Calculated properties

crystal, space group, functional, formation energy [eV per atom]
B4N3P, "Cm, No. 8", PET-OMat-S (machine-learned potential), -0.6